Crystal  Symmetry  System  Functional  Remark  Result
Al(CH3)3 adsorbate on the Mo(110) slab with a pre-existing adlayer of 2.3 Cp rings/nm²  -  periodic surface cell of 1.75 square nanometres  r2SCAN+rVV10//rev-vdW-DF2  the same calculation in rev-vdW-DF2 missed its lab check on clean surfaces; an adsorbed state may be short-lived; it may split as it lands; the clean surface's cell may differ in width  adsorption energy relative to that on the clean surface (positive = destabilized) 0.25 eV
pristine β-Ga2O3(010)  -  C atom (bonded to 3 H and N; one of 8 alike) of intact adsorbed Hf(NMe2)4, adsorbate coverage of 0.73 per nm²  r2SCAN+rVV10  the surface is metastable, as it has a lower form; partly dissociated, with a bond stretched by over 18%; a bond of the surface opens  smallest bond length d(C–H) 1.09 Å; longest C-H bond distance 1.10 Å; C-N bond distance 1.49 Å; height along the surface normal, measured from the adsorbate-free slab's topmost heavy atom 2.2 Å
monoclinic hafnium dioxide  -  Ta–Ca complex (Ta_Hf–Ca_Hf), charge -2, spin 1/2, about C1 symmetry, nucleus: Ca with 7 O at 2.21 to 2.42 Å, part of the defect, 3.28 Å from the atom with the most spin  HSE  the isotropic part lacks core polarization  isotropic ⁴³Ca hyperfine coupling a -0.37 MHz; anisotropic ⁴³Ca hyperfine constant b (A∥ = a + 2b) -0.14 MHz
4H-carborundum  -  C self-interstitial paired with vanadium incorporated on the Si sublattice, 4H polytype, charge +2, Cs symmetry, local vibrational mode: the 2nd highest of 3 found about its light atoms, mostly of atoms other than the defect's C, in a phonon gap  RPBE at r2SCAN's lattice  its lab check passed, but had no case like this; further local modes may be missing  harm. freq. 715 cm-1
β-Si3N4  P63/m  Mg on Si's site next to Si on N's site, on the N site with 3 Si neighbours at a mean 1.73 Å, net spin 1 μB at charge 0 and 0 μB at charge -1, in a metastable form at charge 0  r²SCAN  it has rearranged away from the named sites; such barriers missed their lab check, and real ones can be far lower  classical electron trapping barrier from configuration-coordinate potential energy curves, defect charge 0 before capture 0.39 eV; electron capture barrier from Marcus theory (initial charge state 0) 0.24 eV; classical barrier to hole trapping by the defect in charge state -1, from configuration-coordinate curves 1.63 eV; Marcus-theory energy barrier to hole capture, initial charge -1 0.99 eV
hafnium-doped Ga2O3 in the α (R-3c) phase (Hf on 3.12% of Ga sites, 1.3×10²¹ Hf atoms per cm³)  -  neutral dopants on a regular lattice, r2SCAN cell of the dopant-free crystal  r²SCAN  the same calculation in HSE06 missed its lab check  SOC-induced change in the optical effective mass (undoped host, rigid-band approximation, same electron concentration) 0.0 %
non-crystalline In–Ga–Zn oxide with [In]:[Ga]:[Zn] = 2:1:1  -  In atom (neighbours O at 2.04, 2.09, 2.30 and 2.37 Å; H at 1.73 Å; nearest metal In at 3.34 Å; 1.73 Å from the defect) at an O vacancy holding two H (charge 0; as two H on metals; the missing O was bonded to 3 In; nearest metals In at 1.9 Å, In at 2.1 Å, In at 2.3 Å, In at 3.1 Å and Ga at 3.4 Å)  LAK ΔSCF on r2SCAN geometries  not checked against measurements; a learned potential made the glass  In 3d BE shift vs. mean In BE of the defect-free film 0.15 eV
reaction Ir(C2H4)2(Cp)* → Ir(C2H4)(Cp)* + C2H4* on Ir(100)  -  -  harmonic transition-state theory on r2SCAN+rVV10//rev-vdW-DF2  the same calculation in rev-vdW-DF2 missed its lab check on barriers; an adsorbate's ring lies on the surface, and has nearly left its metal  log10 kb (s⁻¹ per site, unit coverages) at 300 °C -32.3
cod adsorbed on Al/Cu-terminated θ-CuAl2(101)  -  cod: 1,5-cyclooctadiene  detailed balance with unit sticking on r2SCAN+rVV10//rev-vdW-DF2  the same calculation in rev-vdW-DF2 missed its lab check on binding energies  lg(k_des/s⁻¹) at T = 200 °C 9.5; lg(k_des/s⁻¹) at T = 300 °C 10.7; lg(k_des/s⁻¹) at T = 400 °C 11.4
freestanding (-111)-oriented monoclinic ZrO2 (P21/c) thin film with a thickness of 6 cation layers  -  2 H2O on each face, 2 Gd_Zr + 1 V_O per 44 Å² cell, dopants mid-film  r2SCAN+rVV10  not checked against measurements  average ECN of Gd 6.55; average length of the bonds formed by gadolinium 2.296 Å; mean Gd Bader charge 2.12 e; min. Gd–Gd pair distance 3.60 Å; minimum distance r_min from Gd to the O vacancy site 1.92 Å; mean change in the vectors of bonds distant from the dopant sites 0.05 Å
rhombohedral lanthanum aluminum oxide  R-3c, rhombohedral  vanadium incorporated on the Al sublattice, most stable configuration of each charge state  r²SCAN  rough, as the host's stress is far from linear; the supercell may bias an open shell's anisotropy; not checked against measurements  rate of change of the formation energy with equibiaxial tensile strain in (001), charge +1, Fermi level at the top of the valence band -74 meV/%; strain derivative of the defect formation energy for uniaxial stress along [100] (tensile strain positive), charge state +1, EF at the VBM, minimum over defect orientations -23 meV/%; max ∂E_form/∂ε for [100] uniaxial stress, tension positive, maximum taken over orientations, charge state q = +1, εF = VBM -11 meV/%
activated complex in the gas-phase protolytic reaction between Mo(OH)Cl4 and H2O that yields Mo(OH)2Cl3 and HCl  -  S = 1/2 pathway  ωB97X-D3(BJ)  -  bond-forming H···Cl distance 1.42 Å; BO_Mayer(H–Cl) of the forming bond 0.67
Co_5 on θ-TaN(0001) terminated by 1 ML NH at the next N sites  -  -  GGA-PBEsol  an idealized termination; the same calculation in r2SCAN+rVV10 missed its lab check; reactions weren't searched for, so a lower one may exist  energy of the configuration with broken surface bonds relative to the lowest-energy intact one -1.74 eV
a-InGaO (In:Ga = 1:5)  -  O atom (neighbours Ga at 1.84 Å (which has 4 O), Ga at 1.84 Å (4 O), Ga at 1.96 Å (5 O); 2.37 Å from the defect) at an O vacancy (charge +2; the missing O was bonded to 3 Ga; nearest metals Ga at 2.1 Å, Ga at 2.3 Å, Ga at 2.7 Å, Ga at 2.7 Å and Ga at 3.8 Å)  r²SCAN  not checked against measurements; a learned potential made the glass; without the cell's charged background, about 0.2 eV higher per unit of positive charge; with the core hole its sign may differ  initial-state O 1s core-level binding energy shift relative to the O average in the defect-free film 0.49 eV; ΔEB(O 1s, initial state) with respect to the same site in the defect-free cell 1.16 eV
hafnon (hafnium orthosilicate)  -  Sn incorporated on the Hf sublattice, charge +1, spin 1/2, about C1 symmetry, nucleus: O with 1 Si at 1.60 Å and 2 Hf at 2.11 to 2.26 Å, 2.63 Å from the atom with the most spin  DD-PBE0 on HSE06 geometries  -  Fermi contact hyperfine coupling a_iso of ¹⁷O -0.86 MHz; anisotropic part b of the ¹⁷O hyperfine interaction (A∥ = a_iso + 2b) -4.13 MHz; ¹⁷O quadrupolar coupling constant CQ -2.57 MHz; ∫(ρ↑ − ρ↓) dV over the atom's Voronoi cell 0.021 electrons
Ba/Mo co-substituted Pca2₁ ZrO2 (Ba on 3.12% of cation sites, Mo on 3.12% of cation sites)  -  cell and ions relaxed to zero stress, single Zr30BaMoO64 SQS cell  LDA  not checked against measurements; uncertain, as one strain is very soft  Hill-averaged bulk modulus 201 GPa; Hill-averaged shear modulus 99 GPa